Computed values

Compound & Space group & Method & Frequency of the softest polar mode [cm⁻¹] \\
\hline
berthierite (FeSb2S4) & Pnma & derived from displacements and Berry phases for the dielectric response (r2SCAN) & 41 \\